{"compound": "S", "space_group": "Pm-3m", "method": "DFT (LDA)", "density of states within about 0.2 eV of the Fermi energy [states/eV per atom]": 0.439, "mean Fermi velocity ⟨vF⟩ [10⁵ m/s]": 15.16}